At the DFT-r2SCAN level, the Mn-Pd-Au compound MnPd2Au5 (space group #55) shows a Vzz at the Mn nucleus of 1.32 ×10²¹ V/m², an EFG asymmetry parameter η at the Mn site of 0.24, an absolute value of the nuclear quadrupole coupling constant of manganese of 10.5 MHz, a highest NQR transition frequency for Mn of 3.13 MHz, a Vzz at the Pd nucleus of -2.36 ×10²¹ V/m² and an EFG asymmetry parameter η at the Pd site of 0.02.